Calculated properties

Cu2B2Se3S (space group C2, monoclinic) by DD-r2SCANH with spin-orbit coupling -> excess of the least direct gap over the band gap by DD-r2SCANH 0.00 eV
tetragonal PbTiO3 by DD-r2SCANH with spin-orbit coupling -> excess of the least direct gap over the band gap by DD-r2SCANH 0.80 eV
Zn5SeS4 (space group I-4) by DD-r2SCANH with spin-orbit coupling -> excess of the least direct gap over the band gap by DD-r2SCANH 0.00 eV
CsErCdTe3 (space group Cmcm, orthorhombic) by DD-r2SCANH (remark: 4f levels left out) -> excess of the least direct gap over the band gap by DD-r2SCANH 0.12 eV
Cs2RbYBr6 (space group Fm-3m, cubic) by DD-r2SCANH with spin-orbit coupling -> excess of the least direct gap over the band gap by DD-r2SCANH 0.00 eV
AgCuAl2S4 (space group I-42m) by DD-r2SCANH with spin-orbit coupling -> excess of the least direct gap over the band gap by DD-r2SCANH 0.00 eV
4H-SiC (space group P63mc) by DD-r2SCANH -> excess of the least direct gap over the band gap by DD-r2SCANH 1.24 eV
alpha-CsReO4 by DD-r2SCANH with spin-orbit coupling -> excess of the least direct gap over the band gap by DD-r2SCANH 0.00 eV
KHg(OCN)3 (space group Pnma) by DD-r2SCANH with spin-orbit coupling -> excess of the least direct gap over the band gap by DD-r2SCANH 0.16 eV
monoclinic wolframite ScNbO4 by DD-r2SCANH with spin-orbit coupling -> excess of the least direct gap over the band gap by DD-r2SCANH 0.05 eV
SrGeO3 (space group P21/c) by DD-r2SCANH with spin-orbit coupling -> excess of the least direct gap over the band gap by DD-r2SCANH 0.02 eV
CuSi2P3 (space group Cc) by DD-r2SCANH with spin-orbit coupling -> excess of the least direct gap over the band gap by DD-r2SCANH 0.00 eV
Y3InO6 (space group Ia-3, cubic) by DD-r2SCANH with spin-orbit coupling -> excess of the least direct gap over the band gap by DD-r2SCANH 0.04 eV
In2TiO5 (space group Pnma) by DD-r2SCANH with spin-orbit coupling -> excess of the least direct gap over the band gap by DD-r2SCANH 0.02 eV
CdSiN2 (space group Pna2_1, orthorhombic) by DD-r2SCANH with spin-orbit coupling -> excess of the least direct gap over the band gap by DD-r2SCANH 0.54 eV
Tl4V2O7 (space group P-3m1, trigonal) by DD-r2SCANH with spin-orbit coupling -> excess of the least direct gap over the band gap by DD-r2SCANH 0.02 eV
Sr6BiAl(BO3)6 (space group R-3) by DD-r2SCANH with spin-orbit coupling -> excess of the least direct gap over the band gap by DD-r2SCANH 0.07 eV
BaLa2ZnS5 (space group I4/mcm, tetragonal) by DD-r2SCANH with spin-orbit coupling -> excess of the least direct gap over the band gap by DD-r2SCANH 0.00 eV
AgMg2AlTe4 (space group I-42m, tetragonal) by DD-r2SCANH with spin-orbit coupling -> excess of the least direct gap over the band gap by DD-r2SCANH 0.00 eV
CaY2BeO5 (space group P2_1/c, monoclinic) by DD-r2SCANH with spin-orbit coupling -> excess of the least direct gap over the band gap by DD-r2SCANH 0.00 eV
BeGeAsP (space group Cc, monoclinic) by DD-r2SCANH with spin-orbit coupling -> excess of the least direct gap over the band gap by DD-r2SCANH 0.41 eV
CsGaSe2-mC16 by DD-r2SCANH with spin-orbit coupling -> excess of the least direct gap over the band gap by DD-r2SCANH 0.10 eV
NaCu2NbS4 (space group Ama2, orthorhombic) by DD-r2SCANH with spin-orbit coupling -> excess of the least direct gap over the band gap by DD-r2SCANH 0.02 eV
CsNa3Li12Ge4O16 (space group I4/m, tetragonal) by DD-r2SCANH with spin-orbit coupling -> excess of the least direct gap over the band gap by DD-r2SCANH 0.07 eV
Nb3SI3Br4 (space group P3m1) by DD-r2SCANH with spin-orbit coupling -> excess of the least direct gap over the band gap by DD-r2SCANH 0.00 eV
KNaTe (space group Pnma) by DD-r2SCANH with spin-orbit coupling -> excess of the least direct gap over the band gap by DD-r2SCANH 0.00 eV
Ti4SnO10 (space group P-1, triclinic) by DD-r2SCANH with spin-orbit coupling -> excess of the least direct gap over the band gap by DD-r2SCANH 0.00 eV
RhSi2O(PO4)3 (space group P321) by DD-r2SCANH with spin-orbit coupling -> excess of the least direct gap over the band gap by DD-r2SCANH 0.00 eV
Rb2NaYCl6 (space group Fm-3m) by DD-r2SCANH with spin-orbit coupling -> excess of the least direct gap over the band gap by DD-r2SCANH 0.00 eV
Ge4Se9 (space group Pca2_1, orthorhombic) by DD-r2SCANH with spin-orbit coupling -> excess of the least direct gap over the band gap by DD-r2SCANH 0.00 eV
tetragonal HfO2 by DD-r2SCANH with spin-orbit coupling -> excess of the least direct gap over the band gap by DD-r2SCANH 0.07 eV
MgZnSi2Sb4 (space group I-4, tetragonal) by DD-r2SCANH with spin-orbit coupling -> excess of the least direct gap over the band gap by DD-r2SCANH 0.09 eV